First-principles data

With PET-OMat-S (machine-learned potential), we obtain for PtNi2Ag3O6 (space group C2/m) (remark: without LO-TO splitting) a highest optical phonon frequency at Γ of 596 cm^-1.